Calculated properties

compound  space group  case  theory  average volume per atom [Å3/atom]
Co₂ScZr  Cmmm  -  PET-OMat-S (machine-learned potential)  15.9
AlGa₂In₂P₅  Imm2  -  PBEsol  22.1
N₄Ta₂TiW  P3m1  -  r2SCAN+SOC  10.3
Ag₂PdPt₅  Immm  -0.8% axial strain in the [001] direction  PET-OMat-S (machine-learned potential)  15.9
Au₂Pd₃Zr  Cmmm  biaxial ε∥ = +2%, (001) plane  OFR2  16.5
AlAs₅Ga₅P  P3m1  -  PET-OMat-S (machine-learned potential)  23.3
cubic cadmium peroxide  -  -  PBEsol  12.5
Ag₂CdS₂Se₂Sn  Fmm2  -  r²SCAN  26.2
SSb₄Se₄Te  P2/m  -  LDA  25.9
ordered Si₀.₅Sn₀.₅  Imm2  -3% axial strain in the [001] direction  r²SCAN  28.2
AsCl₆KMg  P312  -  r²SCAN  28.1
SrMgPtGe2  I-4m2  +1.5% biaxial strain in the (001) plane  PET-MAD-S 1.6 (machine-learned potential)  20.8